ordered Hf$_{0.5}$Zr$_{1.5}$Pd in P4mm, #99
functional: r2SCAN
energy of formation: -0.5 eV/atom

CuSc$_{23}$Se$_{24}$S$_{24}$ in P1, #1
functional: r2SCAN
volume: 22 Å³/atom